Simulation summary

Crystal; Space group; Method; Result; lab value
hexagonal LaNi4Ru; P-62m, No. 189; r²SCAN; "density 8.94 g/cm³; cohesive energy 4.96 eV/atom; states at Fermi level 1.007 per eV per atom"; -
rhombohedral CsBO2; R-3m, No. 166; r2SCAN+rVV10; "density 3.66 g/cm³; cohesive energy 5.46 eV/atom"; CsBO2 (cubic): density = 3.7 g/cm³ (approximate)
tetragonal Li2Pt2Ga3Si; P-4m2, No. 115; r²SCAN; bulk modulus 125 GPa; -
orthorhombic YCu3S3(011) slab; Pnma, No. 62; r²SCAN; surface energy 0.46 J/m2; -